Q: What does r²SCAN+D3(BJ)-ATM give for the point defect In_V in MgVO3 (Cmcm) (1 out of 6)?
A: The total spin magnetic moment of the cell is 4 μB and the maximum spin magnetic moment on a single atom is 0.765 μB.

Task: estimate the PBEsol result for the point defect v_In^0 (site 2 of 3) in Sc3In3Ga2N8 (Cm) (48 atoms per supercell) (remark: doubtful: the moment doesn't fit the electron count, so bands are partly filled on this k-mesh).
Answer: total spin magnetic moment of the cell 1.12 μB and maximum spin magnetic moment on a single atom 0.188 μB